Calculated properties

compound & system & theory & remark & W 4f7/2 binding energy (referenced to the Fermi level, calibrated to one measured line) [eV] & W 4f7/2 CLS relative to the substrate component [eV] \\
\hline
clean (110) surface of tungsten & surface W atom (bonded to 10 W, and to 3 C of the adsorbate; 0.1 Å above the adsorbate-free surface's top heavy atom) beside intact adsorbed aniline, areal coverage of 0.88 per square nanometer & PBEsol ΔSCF on r²SCAN+rVV10 geometries & its lab check passed, but had no case like this & 31.22 & -0.17 \\